| crystal | symmetry | method | heat of formation [eV per atom] |
|---|---|---|---|
| Cs2OsO4Cl2 | R3m | r²SCAN+rVV10 | -1.56 |
| SnInBa | P3m1, #156 | DFT-r2SCAN | -0.67 |
| AgAsH4S4 | C2, #5 | DFT-r2SCAN | -0.11 |
| TlMgY | P-62m, #189 | DFT-r2SCAN | -0.45 |
| MnScO3 | Cc | r²SCAN+U+rVV10 | -2.93 |
| Pt4DyNa | F-43m, #216 | DFT-PBE | -0.81 |
| RhAlSr2O6 | Fm-3m, #225 | DFT-r2SCAN | -2.44 |
| BeGeN2 | P41212, #92 | DFT-r2SCAN | -0.72 |